Computed values

## Sn substituting for Si at the Σ11 (113)[1-10] symmetric tilt grain boundary in fluorite CoSi2, 1.07 solute atoms per nm²
r2SCAN results
remark: not checked against measurements
lowest segregation energy relative to the same kind of site in bulk CoSi2 (negative if bound): -0.94 eV